| Formula | Case | Theory | Remark | Initial-state O 1s core-level shift (CLS) from the mean O binding energy in the defect-free film [eV] | ΔEB(O 1s, initial state) with respect to the same site in the defect-free cell [eV] |
|---|---|---|---|---|---|
| amorphous InGaZnO4 with a low mass density of 5.24 g cm⁻³ | O atom (bonded to 1 In and 2 Ga; 3.34 Å from the defect) at an O vacancy (charge 0; the missing O was bonded to 2 Ga and 1 Zn; nearest metals Zn at 1.5 Å, Ga at 1.5 Å, Ga at 2.6 Å, In at 3.3 Å and In at 3.8 Å) | DFT-r2SCAN | not checked against measurements; a learned potential made the glass; includes a lasting rearrangement of the glass; with the core hole its sign may differ | -0.38 | -0.58 |